With DFT-r2SCAN, we obtain for AlB2-type HfB2 (10-11) (14.9 Å film) a surface energy of 3.06 J m⁻².

With HISS, we obtain for Ir1 O4 Sc1 (001) (P21/c) (3.5 Å film) (remark: doubtful: it includes the strain energy of another functional's geometry) a surface energy of 0.85 J m⁻².

With PET-OMat-S (machine-learned potential), we obtain for Ga2 Zr1 (010) (Cmmm) (12.8 Å film) a surface energy of 1.18 J m⁻².

With r2SCAN+rVV10, we obtain for Cr1 Mo1 V2 (110) (P4/mmm) (8.4 Å film) a surface energy of 3.23 J m⁻².

Calculations on the (100) surface of Pt4Cu3Al (C2/m) (9.9 Å film) with PET-OMat-S (machine-learned potential) yield a surface energy of 1.73 J m⁻².

With r2SCAN+rVV10, we obtain for Co1 Ni5 Pd2 (001) (Immm) (22.5 Å film) (remark: doubtful: it includes the strain energy of another functional's geometry) a surface energy of 2.51 J m⁻².

Calculations on Be1 Se2 Zn1 (100) (Pmn21) (9.5 Å film) with r2SCAN+rVV10 (remark: doubtful: it includes the strain energy of another functional's geometry) yield a surface energy of 0.59 J m⁻².

Calculations on Rh2 Sn3 (11-20) (P63/mmc) (4.2 Å film) with DFT-r2SCAN yield a surface energy of 1.10 J m⁻².

With rev-vdW-DF2, we obtain for In1 Ir2 Nb2 (100) (P4/mbm) (11.5 Å film) (remark: doubtful: it includes the strain energy of another functional's geometry) a surface energy of 2.49 J m⁻².

With DFT-PBEsol, we obtain for Au2 Ga1 Te3 (010) (Cc) (19.7 Å film) a surface energy of 0.34 J m⁻².

With r2SCAN+D3(BJ)+SOC, we obtain for Ba1 Ga2 Pt2 (100) (P4/nmm) (8.9 Å film) a surface energy of 1.05 J m⁻².

Calculations on Mo1 Ti5 Zn4 (110) (P4/mmm) (4.5 Å film) with HISS (remark: doubtful: it includes the strain energy of another functional's geometry) yield a surface energy of 2.03 J m⁻².

Calculations on Ba7 Ca1 Sr4 (10-10) (P-3m1) (5.8 Å film) with PET-MAD-S 1.6 (machine-learned potential) yield a surface energy of 0.40 J m⁻².

Calculations on Cr1 Mo1 N4 W2 (11-20) (P-6m2) (7.0 Å film) with WC (remark: doubtful: it includes the strain energy of another functional's geometry) yield a surface energy of 2.73 J m⁻².

Calculations on Ir1 Si2 Ti2 (100) (P4/mbm) (12.2 Å film) with DFT-HSE06 (remark: doubtful: it includes the strain energy of another functional's geometry) yield a surface energy of 2.45 J m⁻².

With r2SCAN+D3(BJ), we obtain for Ce1 O4 Sr2 (100) (Pbam) (12.1 Å film) (remark: doubtful: it includes the strain energy of another functional's geometry) a surface energy of 1.37 J m⁻².